Formula, Symmetry, Functional, Result
tetragonal MnFe6Ni7, P4/mmm, GGA-PBEsol, elastic constant C13 161.5 GPa; elastic constant C33 351.1 GPa; elastic constant C44 150.4 GPa; largest spin moment on one atom 2.514 μB; Poisson's ratio (Hill average) 0.280
Pd3NiCu2, P4/mmm, GGA-PBEsol, elastic constant C13 189.6 GPa; elastic constant C33 194.2 GPa; elastic constant C44 123.1 GPa; largest spin moment on one atom 0.874 μB; Poisson's ratio (Hill average) 0.396
tetragonal Co3LiGa2, P4/mmm, GGA-PBEsol, elastic constant C13 109.4 GPa; elastic constant C33 212.4 GPa; elastic constant C44 104.5 GPa; largest spin moment on one atom 0.191 μB; Poisson's ratio (Hill average) 0.278
hexagonal TiCo6Sn6, P6/mmm, GGA-PBEsol, elastic constant C13 86.91 GPa; elastic constant C33 345.7 GPa; elastic constant C44 64.80 GPa; largest spin moment on one atom 0.551 μB; Poisson's ratio (Hill average) 0.278; longitudinal speed of sound in a polycrystal 5.332 km/s
Mn3Ge2, R-3m, GGA-PBEsol, elastic constant C13 92.21 GPa; elastic constant C33 305.9 GPa; elastic constant C44 70.68 GPa; largest spin moment on one atom 1.060 μB; Poisson's ratio (Hill average) 0.323; longitudinal speed of sound in a polycrystal 5.885 km/s
tetragonal MnPd4Cu4, I4/mmm, GGA-PBEsol, elastic constant C13 150.8 GPa; elastic constant C33 231.5 GPa; elastic constant C44 94.17 GPa; largest spin moment on one atom 3.673 μB; Poisson's ratio (Hill average) 0.337; longitudinal speed of sound in a polycrystal 5.045 km/s
tetragonal MgAg2SiTe4, I-42m, GGA-PBEsol, elastic constant C13 40.28 GPa; elastic constant C33 56.03 GPa; elastic constant C44 19.61 GPa; Poisson's ratio (Hill average) 0.363; longitudinal speed of sound in a polycrystal 3.506 km/s; transverse speed of sound in a polycrystal 1.626 km/s
tetragonal Fe4Co3, I4/mmm, GGA-PBEsol, elastic constant C13 173.0 GPa; elastic constant C33 297.0 GPa; elastic constant C44 140.5 GPa; largest spin moment on one atom 2.758 μB; Poisson's ratio (Hill average) 0.300; longitudinal speed of sound in a polycrystal 6.362 km/s
tetragonal Ti2MoAu, P4/mmm, GGA-PBEsol, elastic constant C13 125.0 GPa; elastic constant C33 253.1 GPa; elastic constant C44 34.86 GPa; Poisson's ratio (Hill average) 0.374; longitudinal speed of sound in a polycrystal 4.834 km/s; transverse speed of sound in a polycrystal 2.171 km/s
SrNiTeO6, P312, GGA-PBEsol, elastic constant C13 60.73 GPa; elastic constant C33 127.8 GPa; elastic constant C44 43.42 GPa; Poisson's ratio (Hill average) 0.294; longitudinal speed of sound in a polycrystal 5.802 km/s; transverse speed of sound in a polycrystal 3.132 km/s
TiNi6Ge6, P6/mmm, GGA-PBEsol, elastic constant C13 113.5 GPa; elastic constant C33 374.2 GPa; elastic constant C44 75.79 GPa; largest spin moment on one atom 0.385 μB; Poisson's ratio (Hill average) 0.303; longitudinal speed of sound in a polycrystal 5.747 km/s
LiLuTe2, R-3m, GGA-PBEsol, elastic constant C13 20.04 GPa; elastic constant C33 58.76 GPa; elastic constant C44 20.66 GPa; Poisson's ratio (Hill average) 0.234; longitudinal speed of sound in a polycrystal 3.179 km/s; transverse speed of sound in a polycrystal 1.873 km/s
Pd2Ni3, R-3m, GGA-PBEsol, elastic constant C13 133.8 GPa; elastic constant C33 361.9 GPa; elastic constant C44 73.86 GPa; largest spin moment on one atom 0.775 μB; Poisson's ratio (Hill average) 0.324; longitudinal speed of sound in a polycrystal 5.567 km/s
rhombohedral Sc2GaAl2N5, R-3m, GGA-PBEsol, elastic constant C13 95.44 GPa; elastic constant C33 503.4 GPa; elastic constant C44 121.2 GPa; Poisson's ratio (Hill average) 0.243
hexagonal Co5Al, P-62m, GGA-PBEsol, elastic constant C13 118.0 GPa; elastic constant C33 392.5 GPa; elastic constant C44 75.32 GPa; largest spin moment on one atom 1.435 μB; Poisson's ratio (Hill average) 0.323; longitudinal speed of sound in a polycrystal 6.271 km/s
Rh2Pd, I4/mmm, GGA-PBEsol, elastic constant C13 201.1 GPa; elastic constant C33 358.7 GPa; elastic constant C44 148.8 GPa; Poisson's ratio (Hill average) 0.300; longitudinal speed of sound in a polycrystal 5.783 km/s; transverse speed of sound in a polycrystal 3.091 km/s